{"formula": "CoMnB2", "sg": "#31", "xc": "r2SCAN meta-GGA", "quadrupole coupling size (Co) [MHz]": 30.8, "highest NQR line (Co) [MHz]": 6.45}
{"formula": "ZnAuTi", "sg": "#194", "xc": "r2SCAN meta-GGA", "quadrupole coupling size (Zn) [MHz]": 20.0, "highest NQR line (Zn) [MHz]": 6.00}
{"formula": "InIrMg2", "sg": "#194", "xc": "r2SCAN meta-GGA", "quadrupole coupling size (In) [MHz]": 584, "highest NQR line (In) [MHz]": 97.4}
{"formula": "SnIn2ZnSb4", "sg": "#121", "xc": "r2SCAN+rVV10", "quadrupole coupling size (In) [MHz]": 16.3, "highest NQR line (In) [MHz]": 2.72, "field gradient Vzz (Sn) [×10²¹ V/m²]": 0.94, "field gradient's asymmetry (Sn)": 0.00, "field gradient Vzz (Sb) [×10²¹ V/m²]": 18.6, "field gradient's asymmetry (Sb)": 0.53}
{"formula": "CuMnTi6", "sg": "#139", "xc": "r2SCAN meta-GGA", "quadrupole coupling size (Cu) [MHz]": 3.25, "highest NQR line (Cu) [MHz]": 1.62}
{"formula": "TiScP", "sg": "#62", "xc": "r2SCAN meta-GGA", "quadrupole coupling size (Ti) [MHz]": 6.30, "highest NQR line (Ti) [MHz]": 1.30, "field gradient Vzz (P) [×10²¹ V/m²]": 1.67, "field gradient's asymmetry (P)": 0.24}
{"formula": "Ir6RuHf", "sg": "#123", "xc": "r2SCAN meta-GGA", "quadrupole coupling size (Ru) [MHz]": 22.9, "highest NQR line (Ru) [MHz]": 6.88}
{"formula": "Zr2CrFe3", "sg": "P63/mmc", "xc": "r2SCAN meta-GGA", "quadrupole coupling size (Cr) [MHz]": 7.74, "highest NQR line (Cr) [MHz]": 3.87, "field gradient Vzz (Fe) [×10²¹ V/m²]": -3.91, "field gradient's asymmetry (Fe)": 0.05}